Calculated properties

PBEsol gives MgCdHgSe₃ (P3m1) a formation energy of -0.7 eV per atom. PBEsol gives Pb₂ZnS₃ (Cmcm) a formation energy of -0.5 eV per atom.